When a (110) slab of Ti2NbSb (about 10 Å thick (on the ordered crystal's own axes), with P for the outermost Sb) is calculated with DFT-PBEsol, the avg. NN distance rNN is 2.700 angstrom, the thickness d from the bottommost to the topmost atom is 7.194 angstrom and the shortest interatomic distance between a substituted site and the remainder of the film is 2.717 angstrom.